Calculated properties

MACE-MPA-0 (machine-learned potential) gives fluorite-type NiSi2 (biaxially strained by +1.2% in the (001) plane) a strain energy Es of 2.205 meV atom⁻¹ and an average in-plane stress (tensile positive) of 2.161 GPa.
PET-OMAD-S+D3(BJ) (machine-learned potential) gives Nb2O5 [P21/m] (+1.2% uniaxial strain along [100]) a strain energy Es of 0.695 meV atom⁻¹ and an applied uniaxial stress (σ > 0 for tension) of 1.467 GPa.
PET-OMat-S (machine-learned potential) predicts that InGaZnO4 [R3m, rhombohedral] ([11-20] axis strained uniaxially by -0.5%) has a strain energy Es of 0.149 meV atom⁻¹ and an applied uniaxial stress (σ > 0 for tension) of -0.777 GPa.
DFT-PBEsol gives CdS [P6_3mc, hexagonal] ([0001] axis strained uniaxially by -1.5%) a strain energy Es of 1.282 meV atom⁻¹ and an applied uniaxial stress (σ > 0 for tension) of -1.016 GPa.
DFT-PBEsol predicts that WSi3O8 [C2] (+2% uniaxial strain along [001]) has a strain energy Es of 1.279 meV atom⁻¹ and an applied uniaxial stress (σ > 0 for tension) of 1.548 GPa.
GFN1-xTB (tight binding) predicts that InGa5Sc2N8 [P-42m] (-1% uniaxial strain along [001]) has a strain energy Es of 0.330 meV atom⁻¹ and an applied uniaxial stress (σ > 0 for tension) of -0.884 GPa.
PET-MAD-S 1.6 (machine-learned potential) gives a two-dimensional (2D) nanosheet of NbSe2 (-1.2% in-plane uniaxial strain perpendicular to the shortest lattice vector) a strain energy Es of 0.735 meV atom⁻¹ and an in-plane uniaxial stress (+ tensile, − compressive) of -0.601 N/m.
DFT (LDA) gives ordered MoSe1.5Te0.5 [P3m1, trigonal] ([11-20] axis strained uniaxially by -0.5%) a strain energy Es of 0.284 meV atom⁻¹ and an applied uniaxial stress (σ > 0 for tension) of -0.859 GPa.
DFT-PBE gives CsICl2 [R-3m] (+4.5% shear strain between [0001] and [1-100]) a strain energy Es of 1.080 meV atom⁻¹ and a shear stress σs of 0.195 GPa.
RPBE gives Ti3AlN [Pm-3m, cubic] ([110] axis strained uniaxially by -3%) a strain energy Es of 4.894 meV atom⁻¹ and an applied uniaxial stress (σ > 0 for tension) of -4.606 GPa.
Stillinger-Weber (force field) gives ordered ZnS0.6Se0.4 [R3m, rhombohedral] (+2% uniaxial deformation along [1-100], cell otherwise fixed) a strain energy Es of 3.233 meV atom⁻¹ and an applied uniaxial stress (σ > 0 for tension) of 2.438 GPa.
PET-MAD-S 1.6 (machine-learned potential) predicts that CuSbS2 [Pnma, orthorhombic] (sheared by +3.6% between the [100] and [001] axes) has a strain energy Es of 1.748 meV atom⁻¹ and a shear stress σs of 0.763 GPa.
SevenNet-l3i5 (machine-learned potential) predicts that α-BiFeO3 (biaxially strained by +0.75% in the (0001) plane) has a strain energy Es of 1.200 meV atom⁻¹ and an average in-plane stress (tensile positive) of 1.971 GPa.
DFT-PBE predicts that NaCl-type CsI (biaxially strained by -3% in the (001) plane) has a strain energy Es of 8.536 meV atom⁻¹ and an average in-plane stress (tensile positive) of -0.811 GPa.
MACE-MPA-0 (machine-learned potential) predicts that Li2FeP2S6 [P312] (+1.5% biaxial strain in the (0001) plane, other dimensions held) has a strain energy Es of 2.700 meV atom⁻¹ and an average in-plane stress (tensile positive) of 1.473 GPa.
PBE+D3(BJ) gives InSe [R3m, rhombohedral] (+1.5% biaxial strain in (0001), no Poisson relaxation) a strain energy Es of 2.735 meV atom⁻¹ and an average in-plane stress (tensile positive) of 1.224 GPa.
DFT-PBEsol gives Hg4Zn2Se3Te3 [Pm, monoclinic] (+3% biaxial strain in (100), no Poisson relaxation) a strain energy Es of 16.60 meV atom⁻¹ and an average in-plane stress (tensile positive) of 2.886 GPa.
DFT-PBEsol predicts that MgZn3S3Te [P3m1, trigonal] ([11-20] axis strained uniaxially by +3%) has a strain energy Es of 4.229 meV atom⁻¹ and an applied uniaxial stress (σ > 0 for tension) of 2.014 GPa.
DFT-PBEsol predicts that ScAl3O6 [R3, rhombohedral] (biaxially strained by -0.5% in the (0001) plane) has a strain energy Es of 0.847 meV atom⁻¹ and an average in-plane stress (tensile positive) of -2.593 GPa.
PET-OMat-S (machine-learned potential) gives In6N2As3Sb [P3m1, trigonal] (-3% uniaxial deformation along [11-20], cell otherwise fixed) a strain energy Es of 5.656 meV atom⁻¹ and an applied uniaxial stress (σ > 0 for tension) of -2.364 GPa.
PET-OMAD-S (machine-learned potential) gives BaAu5 [P6/mmm, hexagonal] ([1-100] axis strained uniaxially by +1.5%) a strain energy Es of 1.102 meV atom⁻¹ and an applied uniaxial stress (σ > 0 for tension) of 1.073 GPa.
DFT-PBE gives monoclinic HfO2 [P21/c] (-3% biaxial strain in the (010) plane) (remark: doubtful) a strain energy Es of 17.84 meV atom⁻¹.
DFT-PBE predicts that K2La2Ti3O10 [I4/mmm] (+0.8% biaxial strain in the (110) plane) has a strain energy Es of 0.894 meV atom⁻¹ and an average in-plane stress (tensile positive) of 1.561 GPa.
SevenNet-l3i5 (machine-learned potential) predicts that NiAs-type MoN [P63/mmc] (+0.8% biaxial strain in the (11-20) plane) has a strain energy Es of 2.398 meV atom⁻¹ and an average in-plane stress (tensile positive) of 4.717 GPa.